DFT results

[transition-state theory on rev-vdW-DF2//r2SCAN+rVV10] α-cristobalite SiO2(101) surface with 4.9 Cl atoms per nm², reaction Cl* + BuSH → SBu* + HCl (BuSH = butanethiol), 10 Pa gas pressure, 1.63 nm² cell (remark: this method missed its lab check on sticking probabilities): log10 of the net rate per site in s⁻¹ at 150 °C, ignoring competing reactions = -14.0, log10 of the net rate per site in s⁻¹ at 250 °C, ignoring competing reactions = -11.5, log10 of the net rate per site in s⁻¹ at 350 °C, ignoring competing reactions = -9.9, log10 of the net rate per site in s⁻¹ at 450 °C, ignoring competing reactions = -8.6
[transition-state theory on r2SCAN+rVV10] bare (0001) face of ruthenium, reaction Ru(dmpd)2 → C14H21Ru* + H* (by C-H scission; Ru(dmpd)2 = bis(2,4-dimethylpentadienyl)ruthenium) at a full inhibitor layer of aniline (bound by aniline → C6H6N* + ½ H2; 1.9 per nm²), less one molecule per cell,, 10 Pa gas pressure, 1.57 nm² cell (remark: not checked against measurements; with estimated vibrations): log10 of the net rate per site in s⁻¹ at 150 °C, ignoring competing reactions = 4.2, log10 of the net rate per site in s⁻¹ at 250 °C, ignoring competing reactions = 4.1, log10 of the net rate per site in s⁻¹ at 350 °C, ignoring competing reactions = 4.1
[transition-state theory on HSE06-D3(BJ)//r2SCAN+rVV10] amorphous Al2O3 film surface with an areal OH density of 7.2/nm², reaction O-H* + SiHCl3 → O-SiHCl2* + HCl, 10 Pa gas pressure, 1.11 nm² cell (remark: r2SCAN+rVV10 missed its lab check on sticking probabilities; includes a surface proton's move; one patch of a glass that a learned potential made; other bonds change too; the slab has a lower form): log10 of the net rate per site in s⁻¹ at 150 °C, ignoring competing reactions = 4.3, log10 of the net rate per site in s⁻¹ at 250 °C, ignoring competing reactions = 4.3, log10 of the net rate per site in s⁻¹ at 350 °C, ignoring competing reactions = 4.3, log10 of the net rate per site in s⁻¹ at 450 °C, ignoring competing reactions = 4.2
[transition-state theory on rev-vdW-DF2//r2SCAN+rVV10] amorphous Si3N4 with 4.3 NH2 and 4.3 NH per nm², reaction N-H* + MoCp2H2 → N-MoH(C5H5)2* + H2 (MoCp2H2 = bis(cyclopentadienyl)dihydridomolybdenum), 1.16 nm² cell, gas at 10 Pa (remark: this method missed its lab check on sticking probabilities; its edge-sharing tetrahedra may be unusually reactive; one patch of a glass that a learned potential made; the slab has a lower form; with estimated vibrations): log10 of the net rate per site in s⁻¹ at 150 °C, ignoring competing reactions = -22.7, log10 of the net rate per site in s⁻¹ at 250 °C, ignoring competing reactions = -18.6, log10 of the net rate per site in s⁻¹ at 350 °C, ignoring competing reactions = -15.9, log10 of the net rate per site in s⁻¹ at 450 °C, ignoring competing reactions = -13.9